Computed values

Calculations on wurtzite carborundum with PBE yield a density of 3.17 g/cm³, an energy above competing phases of 3 meV/atom and a cohesive energy of 6.41 eV/atom. As measured, it has a density of 3.2 g/cm³ (2H wurtzite, single crystal, X-ray density, X-ray diffraction). As measured, SiC (phase not stated) has a cohesive energy of 1250 kJ/mol. With r2SCAN, we obtain for Li₃VS₄ in I-42m, no. 121 a density of 2.02 g/cm³, an energy above competing phases of 17 meV/atom and a cohesive energy of 3.90 eV/atom.